First-principles data

Formula & Space group & Theory & Remark & Energy of mixing from CdHg4Se4Te and CdHg4S4Te in the I-4m2 structure [meV/atom] \\
\hline
Cd2 Hg8 S5 Se3 Te2 & #5 & r2SCAN+D3(BJ)-ATM & doubtful: it includes the strain energy of another functional's geometry & 9.846 \\
Cd1 Hg4 S1 Se3 Te1 & #20 & r2SCAN+D3(BJ)-ATM & doubtful: it includes the strain energy of another functional's geometry & 5.619 \\